Calculated properties

formula & space group & functional & remark & result \\
\hline
Zn2FeV3O8 & R-3m & r2SCAN+U & - & in-plane (ab) hole effective mass 5.7 m_0; hole effective mass along the c axis 2.6 m_0 \\
Rb2CaZn2O4 & C2/m & r²SCAN & - & E_above_hull 33 meV/atom; cohesive energy (E_coh) 3.85 eV per atom; crystal density 4.61 g/cc \\
Sr2Cu3AuGe4 & P-4m2 & r²SCAN & - & N(E_F) with SOC 0.38 per eV per atom \\
Sr2CeUO6 & P21/c & HSE06 & - & largest unsigned sphere-projected magnetic moment among cerium sites 0.94 μB; largest unsigned sphere-projected magnetic moment among uranium sites 0.88 μB \\
ZrTi2Sb & Cmcm & r²SCAN & - & electron occupation of the 4d subshell per zirconium atom 3.3; band center ε_4d − E_F of occupied Zr states -2.20 eV; electron occupation of the 3d subshell per titanium atom 3.0; band center ε_3d − E_F of occupied Ti states -1.36 eV; electron occupation of the 5s subshell per antimony atom 1.5; band center ε_5s − E_F of occupied Sb states -10.59 eV \\
KBeCl3 & C2/m & r2SCAN+rVV10 & - & minimum beryllium–chlorine bond distance d_min 1.98 Å; minimum potassium–chlorine bond distance d_min 3.21 Å \\
Cs2Rb2HgSb2 & R-3m & r2SCAN+SOC & - & VB spin splitting 0.00 meV; valence-band linear Rashba/Dresselhaus spin-splitting coefficient 0.00 eV Å; conduction-band spin splitting 0.00 meV; linear spin-splitting coefficient of the conduction band 0.00 eV Å \\
Pd2AuSn & Fm-3m & r²SCAN & - & crystal density 13 g/cc \\
Ni9IrGa2 & P4/mmm & r²SCAN & - & N(E_F) with SOC 0.95 per eV per atom \\
Zr4VRu5 & P4/mmm & r²SCAN & - & plasma frequency ω_p 3.21 eV; Fermi velocity v_F (rms) 4.29 ×10⁵ m/s; ρλ 23.5 ×10⁻¹⁶ Ω m²; minimum unscreened plasma frequency 3.09 eV; highest plasma frequency ω_p in any direction 3.27 eV; best-axis ρλ 22.6 ×10⁻¹⁶ Ω m² \\
TaVW14 & Cmmm & r²SCAN & - & reflectance at 450 nm 52 %; reflectance at 550 nm 55 %; reflectance at 633 nm 57 %; reflectance at 650 nm 58 % \\
WFeB & P-62m & r²SCAN & - & minimum iron–boron bond distance d_min 2.14 Å; minimum tungsten–boron bond distance d_min 2.37 Å \\
Sc3SiC & Pm-3m & r²SCAN & - & plasma frequency ω_p 3.15 eV; Fermi velocity v_F (rms) 3.71 ×10⁵ m/s; ρλ 18.9 ×10⁻¹⁶ Ω m² \\
MgNiTiO(PO4)2 & Pnma & r2SCAN+U & - & magnetic moment on the nickel atom 1.72 μB \\
Ag3Zn6Ga2 & C2/m & r²SCAN & - & ε_2 at 3 eV excluding the intraband (Drude) term 7.9; ε_2 at 5 eV excluding the intraband (Drude) term 2.4 \\
SrAu4Al4 & I4/m & r²SCAN & metallic, and in good metals electrons carry most of the heat & B/G 2.39; longitudinal elastic wave velocity (v_l) 4.04 km s⁻¹; S-wave velocity V_S 2.09 km s⁻¹; Debye sound velocity v_D 2.34 km s⁻¹; Debye temperature T_D 254 K; κ_L,min 0.61 W/mK \\